Q: What does r²SCAN on r²SCAN+rVV10 geometries give for a surface C atom (bonded to 3 H, and to C of the adsorbate; 1.7 Å below the adsorbate-free surface's top heavy atom) beside reacted butanal (turned into C5H11O (with CH3 from the slab, on Si)) on a-SiO2 (4.1 Si-CH3/nm²) (adsorption density 0.69 nm⁻²) (remark: one small patch, and a learned potential made the glass; other products may be lower)?
A: The ground-state partial charge on C from Bader analysis is -0.01 e and the Bader charge of C with the core hole (hole charge included) is -1.14 e.